Simulation summary

* V4GaGeC2 (space group P-6m2), (11-20) surface, 7.3 Å film: DFT-HSE06 (remark: doubtful: it includes the strain energy of another functional's geometry) surface energy per unit area 2.7 J m⁻²